* gaseous Ru(CO)4(OH2), name: aquatetracarbonylruthenium: ωB97X-D3(BJ) largest angle subtended at Ru by C and O 180 degrees